First-principles data

According to r2SCAN+U, Cr3KO8 [C2/m] has a relative change in cell parameter a (%) for a relative volume change of 1% of 0.48, a percent change in lattice parameter b per 1% change in volume of 0.02 and a percent expansion of the c axis for 1% volume expansion of 0.47. According to r2SCAN+U and HSE06, potassium nickel phosphate [Pna2_1] has an ε(0) of 5.7. According to r2SCAN, zirconium tetrafluoride [P4_2/m] (for T = 600 K) has a lattice contribution to the thermal conductivity of 2.7 W/(m K), an isotope-pure lattice thermal conductivity (LTC) of 2.7 W/(m K), a lattice thermal conductivity κL for 100 nm grains of 2.5 W/(m K), a lattice heat diffusivity of 0.83 mm²/s, a constant-volume heat capacity of 3.24 MJ/(m³ K) and a heat-capacity-weighted anharmonic linewidth (% of frequency) of 6.0. According to r2SCAN + spin-orbit coupling, electrons as charge carriers in monoclinic MoY2O6 (remark: The electrons are so heavy that they may hop rather than move in bands, which the calculation assumes) has a S (900 K, doping 1e+18 cm⁻³) of -829 μV K⁻¹, a S (900 K, doping 1e+19 cm⁻³) of -630 μV K⁻¹, a S (900 K, doping 1e+20 cm⁻³) of -432 μV K⁻¹ and a S (900 K, doping 1e+21 cm⁻³) of -231 μV K⁻¹.